Calculations on F<sub>i</sub>-S<sub>Si</sub> in c-Si (charge 0, C1 but nearly Cs symmetry) with r²SCAN yield a F-Si bond distance at the defect in the 64-site cell with one k-point of 1.628 Å, an average distance between the defect S and its 3 neighbouring Si atoms in a supercell of 64 lattice sites sampled at a single k-point of 2.309 Å and a net integrated spin magnetization of 1 Bohr magnetons.